DFT results

Task: estimate the r2SCAN result for tetragonal TaGaO$_{4}$ [I4$_{1}$md] (remark: signs depend on the cell's orientation).
Answer: piezoelectric coefficient e15 -0.41 C/m², piezoelectric coefficient e31 -0.24 C/m² and piezoelectric coefficient e33 -0.91 C/m²

Task: estimate the r²SCAN+rVV10 and r²SCAN result for gamma-In2Se3 [P61] (remark: signs depend on the cell's orientation).
Answer: piezoelectric coefficient e14 -0.02 C/m², piezoelectric coefficient e15 0.04 C/m², piezoelectric coefficient e31 -0.04 C/m² and piezoelectric coefficient e33 -0.23 C/m²

Q: What does r²SCAN+U and HSE06 give for NiCr3(PO4)4 [Pm] (remark: signs depend on the cell's orientation)?
A: The piezoelectric coefficient e11 is 0.02 C/m², the piezoelectric coefficient e12 is 0.05 C/m², the piezoelectric coefficient e13 is 0.01 C/m², the piezoelectric coefficient e15 is 0.05 C/m², the piezoelectric coefficient e24 is -0.17 C/m² and the piezoelectric coefficient e26 is 0.20 C/m².

Task: estimate the r2SCAN result for cubic AlIrZrMg [F$\bar{4}$3m] (remark: signs depend on the cell's orientation).
Answer: piezoelectric coefficient e14 1.28 C/m²

Task: estimate the r2SCAN result for rhombohedral ZnMgS$_{2}$ [R3m] (remark: signs depend on the cell's orientation).
Answer: piezoelectric coefficient e15 0.15 C/m², piezoelectric coefficient e22 0.15 C/m², piezoelectric coefficient e31 0.12 C/m² and piezoelectric coefficient e33 -0.24 C/m²

Task: estimate the r2SCAN result for tetragonal Mg$_{2}$B$_{24}$C [P$\bar{4}$n2] (remark: signs depend on the cell's orientation).
Answer: piezoelectric coefficient e15 -0.64 C/m² and piezoelectric coefficient e31 -0.51 C/m²

Q: What does r²SCAN+rVV10 and r²SCAN give for BaSrZnAs2 [Cmc21] (remark: signs depend on the cell's orientation)?
A: The piezoelectric coefficient e15 is 0.14 C/m², the piezoelectric coefficient e24 is 0.42 C/m², the piezoelectric coefficient e31 is 0.16 C/m², the piezoelectric coefficient e32 is 0.73 C/m² and the piezoelectric coefficient e33 is -1.12 C/m².

Q: What does r²SCAN+rVV10 and r²SCAN give for orthorhombic GaCuTeSe [I2$_{1}$2$_{1}$2$_{1}$] (remark: signs depend on the cell's orientation)?
A: The piezoelectric coefficient e14 is -0.05 C/m², the piezoelectric coefficient e25 is -0.07 C/m² and the piezoelectric coefficient e36 is -0.08 C/m².

Q: What does r2SCAN give for monoclinic Al$_{5}$CuSe$_{8}$ [C2] (remark: signs depend on the cell's orientation)?
A: The piezoelectric coefficient e34 is -0.07 C/m² and the piezoelectric coefficient e36 is 0.01 C/m².

Q: What does r2SCAN give for tetragonal NbSnScO$_{6}$ [P4$_{2}$nm] (remark: signs depend on the cell's orientation)?
A: The piezoelectric coefficient e15 is 0.41 C/m², the piezoelectric coefficient e31 is 0.60 C/m² and the piezoelectric coefficient e33 is 0.14 C/m².

Task: estimate the r²SCAN+rVV10 and r²SCAN result for orthorhombic Sr$_{2}$GeSe$_{2}$S$_{2}$ [Ama2] (remark: signs depend on the cell's orientation).
Answer: piezoelectric coefficient e15 -0.53 C/m², piezoelectric coefficient e24 -0.04 C/m², piezoelectric coefficient e31 -0.38 C/m², piezoelectric coefficient e32 -0.12 C/m² and piezoelectric coefficient e33 0.25 C/m²

Q: What does r2SCAN give for Na3AsS3 [P213] (remark: signs depend on the cell's orientation)?
A: The piezoelectric coefficient e14 is 0.09 C/m².